## alpha-Ta, external pressure of 4 GPa
PBEsol results
lattice parameter along the a axis: 3.262 Å
theoretical density: 17.31 g cm⁻³
mean distance to the closest neighbouring atom: 2.825 Å
minimum first-shell distance around Ta: 2.825 Å
maximum first-shell Ta–neighbour separation r_max: 2.825 Å
volumetric strain: -1.867 %
experiment: Ta (Im-3m) at ambient pressure: density = 16.6 g/cm³ (bulk); Ta (bcc, Im-3m) at ambient pressure: a = 3.296 Å